the half-monolayer (2×1)-O structure on Mo(110), with O in threefold-coordinated hollows, after adsorbing F at an areal density of 10.7 × 10¹⁴ cm⁻² (1.12 nm² surface cell) was studied in r²SCAN+rVV10 (remark: a rebuilt layer, which a real surface needn't reach), where its number of cleaved back bonds in the supercell equals 10.
Within HSE06, an O vacancy (charge +1; the missing O was bonded to 1 In, 1 Ga and 1 Zn; nearest metals Ga at 1.9 Å, Zn at 2.0 Å, In at 2.9 Å, Ga at 3.1 Å and Ga at 3.2 Å) in amorphous In-Ga-Zn-O (In:Ga:Zn = 1:2:1) (remark: not checked against measurements; a learned potential made the glass) is found to have an energy relative to the average of the states with one more and one fewer electron (positive means this form is never stable) of 0.60 eV.
the reaction Mo(CO)2* → Mo(CO)* + CO* on tetragonal MoSi2(112) was studied in non-spin-polarized r²SCAN+rVV10//rev-vdW-DF2 (remark: the same calculation in rev-vdW-DF2 missed its lab check; these minima needn't be the lowest), where its E_TS − E_min, with min the local minimum just before the transition state equals 1.602 eV and its reverse activation barrier from the local minimum immediately after the transition state equals 0.229 eV.
the gas-phase reaction GaH3(C2H4) → GaH3 + C2H4 was studied in a collision-limit estimate on ωB97M-V//PBE0-D3(BJ) (remark: not checked against measurements; a ligand is only loosely held), where its log10(k∞,max/s⁻¹) at 200 °C equals 12.3 and its log10(k∞,max/s⁻¹) at 300 °C equals 12.9.
Within RPBE//r²SCAN+rVV10, the etch step *Zr + *OH + HF(g) → *Zr-F + H2O(g) (HF turning OH into H2O; once the site has reacted with 1 HF) on unmodified (-111) face of monoclinic-phase ZrO2 (1.33 nm² surface cell) (remark: not checked against measurements) is found to have a reaction energy from the separated reactants to the separated products of -0.40 eV, a reaction energy from the separated reactants to the adsorbed products, before desorption of -0.64 eV and an energy to desorb the gaseous product of 0.24 eV.
One CO2 molecule in Si4O5N2 in the amorphous state (lowest-energy site in one cell, centered 2.87 Å from the nearest atom of the pristine glass, shortest contact C–O 2.86 Å) was studied in r²SCAN+rVV10 (remark: not checked against measurements; a learned potential made the glass; for the intact gas, which may also react with the glass), where its insertion energy (from the gas phase, negative when bound) equals -0.54 eV and its ZPE correction to E_sol equals 0.03 eV.
amorphous In-Zn-O (In:Zn = 2:1) containing one interstitial H2 molecule (averaged over void-adjacent sites) was studied in HSE06 + transition-state theory with r²SCAN prefactors (remark: a learned potential made the glass; not checked against measurements; only 4 of 8 sites gave a value), where its log10(Γ/s⁻¹) of the minimum-barrier H2 → H(metal) + hydroxyl transition, q = 0, T = 100 °C equals 5.7, its log10(Γ/s⁻¹) of the minimum-barrier H2 → H(metal) + hydroxyl transition, q = 0, T = 250 °C equals 7.5 and its log10(Γ/s⁻¹) of the minimum-barrier H2 → H(metal) + hydroxyl transition, q = 0, T = 400 °C equals 8.5.
The reaction O-MoCl4* + BEt3 → O-MoEtCl3* + BEt2Cl (ligand swap with a co-reactant; following O-H* + MoCl5 → O-MoCl4* + HCl; the grafted Mo is bonded to one O of the surface) on α-cristobalite SiO2(101) with 4.9 single Si-OH groups per nm² (1.63 nm² surface cell) was studied in r²SCAN+rVV10, where its R(Mo-C) in the transition-state geometry, new bond equals 2.32 Å, its R(B-Cl) in the transition-state geometry, new bond equals 1.90 Å, its d(C–B) at the TS (bond cleaved) equals 2.16 Å, its d(Mo–Cl) at the TS (bond cleaved) equals 2.47 Å and its ν_i(TS), lower bound equals 148 cm⁻¹.
Within harmonic transition-state theory on optB88-vdW//rev-vdW-DF2, Ti(NH3)Cl3* → Ti(HCl)(NH2)Cl2* on N/Ti-terminated TiN(100) (remark: the same calculation in rev-vdW-DF2 missed its lab check on barriers; further bonds break past the saddle) is found to have a log10 of the forward rate constant in s⁻¹ at 200 °C of -4.5, a log10 of the forward rate constant in s⁻¹ at 300 °C of -1.4, a log10 of the forward rate constant in s⁻¹ at 400 °C of 0.8 and a log10 k_r (s⁻¹) for the reverse reaction at 300 °C of 9.0.
polar orthorhombic (Pca21) Hf0.5Zr0.5O2 (lattice-matched to the polar phase's (001) plane under +1% biaxial strain, own minimum-energy orientation, cation disorder from a single Hf16Zr16O64 SQS) was studied in r²SCAN+rVV10, where its effective coordination number of Hf equals 6.7, its average bond length l_av of Hf equals 2.137 Å, its effective coordination number of Zr equals 6.7, its average bond length l_av of Zr equals 2.150 Å, its effective coordination number of O equals 3.4 and its average bond length l_av of O equals 2.142 Å.
Within r²SCAN ΔSCF on r²SCAN+rVV10 geometries, an F atom (in C2F3O2; bonded to C; one of 3 alike) of the adsorbed product of the step OH* + CF3COOH → O2CCF3* + H2O on (001)-oriented anatase TiO2 after surface hydroxylation (4.7 × 10¹⁴ terminal OH groups/cm²) (areal coverage of 0.78 per square nanometer) (remark: not checked against measurements; the real surface's full reconstruction is left out; the product may have lower forms) is found to have a F 1s core-level shift with respect to C-bound F in gaseous CF3COOH of -1.21 eV, a F 1s CLS in the initial-state approximation, relative to F bonded to C in isolated CF3COOH molecules of -0.14 eV and a final-state effect on the F 1s core-electron binding energy shift from F bonded to C in gaseous CF3COOH of -1.07 eV.
F interstitial at the 1/2⟨111⟩ screw dislocation in W (No. 229) (1/2⟨111⟩ dislocation, line along ⟨111⟩, one defect every 8.2 Å along the dislocation) was studied in RPBE on PBEsol geometries (remark: the same calculation in r2SCAN missed its lab check), where its E_b to the dislocation, positive if attractive equals 1.44 eV.
the gas-phase silylation reaction BCl3 + SiH2Cl2 → BCl2SiHCl2 + HCl was studied in CCSD(T)//ωB97X-D3(BJ) (remark: not checked against measurements), where its activation enthalpy ΔH‡ at 298 K for the singlet pathway from isolated reactants equals 189.9 kJ mol⁻¹.
solid Hf(C7H15N2O)4 (C7H15N2O has SMILES CCN(C)C([O-])=NC(C)C) (P21/c molecular crystal with 4 formula units in the primitive unit cell) was studied in PBE0-D4//rev-vdW-DF2 (remark: the same calculation in rev-vdW-DF2 missed its lab check on differences between like compounds), where its static energy of sublimation ΔE_sub, phonons and molecular vibrations excluded equals 150.5 kJ mol⁻¹, its ΔH_sub(298 K) estimated as ΔE_static − 2RT equals 145.5 kJ mol⁻¹ and its static sublimation energy (D4 dispersion term only) equals 166.8 kJ mol⁻¹.
Within PBE0-D3(BJ)//ωB97X-D3(BJ), gaseous HfHF (name: fluorohydridohafnium) (remark: not checked against measurements) is found to have a vertical ionization potential of 7.39 eV, an adiabatic ionization potential of 7.12 eV, an EA (vertical) of 0.70 eV, an adiabatic electron affinity of 0.71 eV and a VDE of the anion of 0.83 eV.
Sr on the Hf site in m-HfO2 (N↑ − N↓ equivalent to 0 μB at q = 0 and 1 μB at q = -1, higher-lying local minimum at q = 0) was studied in r2SCAN (remark: one charge is never the lowest (negative U); the host also self-traps holes; such energies were too low in their lab check), where its vertical hole photoionization energy of the defect in charge state 0 equals 4.11 eV.